* Cu7Al (Fm-3m, No. 225), Ga substitutional on Al, substitution level 1/4: r²SCAN average DOS within approximately ±0.4 eV of the Fermi level 0.276 states/eV per atom
* Sc2Pd9Te (P4/mmm), P substituting for Te, 1 in 4: HSEsol average DOS within approximately ±0.4 eV of the Fermi level 0.276 states/eV per atom